Computed values

We ran DFT-PBEsol on monoclinic ordered GaAs0.75Sb0.25 [Cm] (+1.5% (001) biaxial strain, out-of-plane dimension fixed) and found that its strain energy is 4.602 meV per atom and its mean in-plane stress (negative in compression) is 2.119 GPa.
When ilmenite-type magnesium metasilicate ((0001) plane strained biaxially by -1%) is calculated with rigid-ion Morse (force field), the strain energy is 2.852 meV per atom and the mean in-plane stress (negative in compression) is -5.043 GPa.
We ran DFT (r2SCAN) on orthorhombic ordered Sn2.25Si0.75O4 [C222] ((001) plane strained biaxially by -1.5%) and found that its strain energy is 3.624 meV per atom and its mean in-plane stress (negative in compression) is -2.919 GPa.
When hexagonal VCu2MgO4 [P-6m2] ((0001) plane strained biaxially by -1.5%) is calculated with DFT-PBE, the strain energy is 4.644 meV per atom.